First-principles data

| Formula | Space group | Case | Theory | Result |
|---|---|---|---|---|
| AlGaFe | #47 | - | r²SCAN | shear modulus 72 GPa; Young's modulus 177 GPa |
| fluoro-tremolite Mg5Ca2Si8O22F2 | - | (110) surface plane | r²SCAN | ionization potential 7.60 eV |
| Al2SbP | #122 | - | r²SCAN+rVV10 | formation energy -0.45 eV/atom |
| MgTaOs2 | Fm-3m | (331) surface | r²SCAN | surface energy 2.85 J/m2 |
| CoFe2B2 | #127 | - | r²SCAN with spin-orbit coupling in second variation | orbital moment of the most magnetic atom in r2SCAN 0.036 μB |
| Cr3GeN | #113 | double counting: fixed, kelvin: 600 | PBEsol+DMFT at 600 K with a fixed double counting, paramagnetic | paramagnet's gap by DMFT 0.0 eV; mass enhancement by DMFT 1.50; electronic heat capacity coefficient γ by DMFT, per formula unit 18.3 mJ/(mol K²); paramagnet's largest lasting local moment along one axis by DMFT 0.50 μB; largest instantaneous local moment along one axis by DMFT 2.02 μB |
| marcasite FeS2 | #58 | - | r²SCAN | energy to give off solid S 0.38 eV per S atom; mass that the first step gives off as S 20.0 % |
| AlGa2Te3 | #12 | - | HSE06 | calculated least direct gap 1.97 eV |
| CrTeCl | #59 | - | HSE06 | calculated band gap 0.00 eV |
| Al3Pd5 | #55 | - | r²SCAN | magnetic moment 0.00 μB/atom |
| MgY6Si2S14 | #143 | - | r²SCAN | formation energy -1.93 eV/atom |
| alpha-Li3N | - | - | HSE06 | calculated least direct gap 2.22 eV |